DFT results

[SCAN] Nb1 Ti1 (space group Cmmm): calculated bandgap energy = 0.0 eV
[LDA] ordered Ge₀.₁₂₅Si₀.₈₇₅ (space group Pmm2), under 1 GPa: average volume per atom = 20 Å3/atom
[WC] wurtzite AlAs: calculated lowest direct bandgap = 1.768 eV; vs expt.: AlAs (zincblende, F-43m): smallest direct gap 3.03 eV (300 K, excitonic gap, photoluminescence)
[r²SCAN] Au3 In5 Sb1 Sn3 (space group Amm2): calculated bandgap energy = 0.0 eV
[GGA-PBEsol] As1 K1 O2 (space group Pbcm), +1% equibiaxial strain in (100) (remark: without LO-TO splitting): ω_max(Γ) = 823 1/cm
[r²SCAN] B1 Ga1 In1 N3 (space group P3m1): average volume per atom = 11 Å3/atom
[mBJ] Al2 In1 N6 Sc3 (space group Pmm2): electron effective mass = 0.56 m₀
[AM05] TiMo2Si6 (space group C222): density of states within about 0.2 eV of the Fermi energy = 0.391 states/eV per atom
[GGA-PBEsol] NbNi4 (space group I4/m): density of states within about 0.2 eV of the Fermi energy = 1.094 states/eV per atom
[GGA-PBEsol] In2 N5 Sc2 Y1 (space group Imm2), -0.8% equibiaxial strain in (001): ΔE vs. the undeformed cell = 1.990 meV/atom, mean in-plane normal stress in the tension-positive convention = -3.225 GPa
[GGA-PBE] ordered Ta₀.₅Nb₀.₅C (space group R3̄m), -1.5% equibiaxial strain in (0001): density of states within about 0.2 eV of the Fermi energy = 0.325 states/eV per atom, mean Fermi speed = 7.804 10⁵ m/s
[PBE0@PBE] Li2 Nb1 O6 Ta1 (space group R3): calculated bandgap energy = 6.1 eV